compound & space group & system & functional & remark & min. optical phonon freq. at Γ (imag. as negative) [cm⁻¹] \\
\hline
Ag7 Ni1 & #139 & - & MACE-MPA-0 (machine-learned potential) & - & 74.60 \\
C$_{4}$H$_{5}$BrClN$_{3}$ & #2 & 0.5 GPa & r2SCAN+D3(BJ) & - & 52.39 \\
Ba1 O3 Pd1 & #194 & - & vdW-DF3-opt2 & - & -49.89 \\
Cd1 Cr2 O8 Sr1 & #119 & - & CAM-B3LYP+SOC & - & -58.84 \\
Al1 Cr1 O6 Y2 & #123 & - & CHGNet 0.3.0 (machine-learned potential) & not the ground state & -296.0 \\
C1 F3 I1 & #64 & - & r2SCAN+D3(BJ) & - & 11.17 \\
Hf2SiGe & Pmmm & - & PET-OMAD-S (machine-learned potential) & - & 81.94 \\
Br8 C10 & #14 & - & rVV10 & - & 20.52 \\
Nb2 Ni1 Pt1 & #11 & - & PET-OMat-S (machine-learned potential) & - & 94.71 \\
Co3 Fe2 Ni2 Pd1 & #65 & - & DFT (r2SCAN) & - & 142.7 \\
Al1 Au1 Sr2 & #38 & - & DFT (PBEsol) & - & 58.09 \\
ordered Ba$_{0.5}$Sr$_{0.5}$AgP$_{0.5}$Sb$_{0.5}$ & #44 & - & SevenNet-0 (machine-learned potential) & - & 38.76 \\
Ag4 Ir5 & #139 & - & MACE-MPA-0 (machine-learned potential) & - & 36.38 \\
Ag1 Cd1 Cu1 Pb1 Se2 Te2 & #1 & - & PET-MAD-S 1.6 (machine-learned potential) & - & 34.52 \\
Ge1 Hf1 Ru1 & #187 & - & hybrid DFT (HSE06) & - & 96.62 \\
C3 Mo2 Ta4 & #156 & - & hybrid DFT (HSE06) & - & 62.24 \\
ordered BeS$_{0.5}$Se$_{0.5}$ & #122 & - & PET-OMAD-S (machine-learned potential) & - & 154.3 \\
Co3 Ni3 Pt1 Ru1 & #69 & - & MACE-MPA-0 (machine-learned potential) & - & 77.65 \\
C$_{20}$H$_{16}$Cl$_{4}$Cu$_{4}$N$_{4}$ & #2 & - & rVV10 & - & 32.18 \\
S4 Sc5 Si1 & #87 & - & PET-OMAD-S (machine-learned potential) & - & 136.2 \\
Ga12 Hf1 & #225 & - & PET-OMAD-S (machine-learned potential) & - & -85.48 \\
ordered TaMo$_{0.5}$W$_{0.5}$Co$_{4}$ & #115 & - & SevenNet-0 (machine-learned potential) & - & 62.20 \\
Sr2Ir & C2/m & - & DFT (LDA) & - & 46.97 \\
Ba1 La5 Se8 & #82 & - & SevenNet-0 (machine-learned potential) & - & 51.13 \\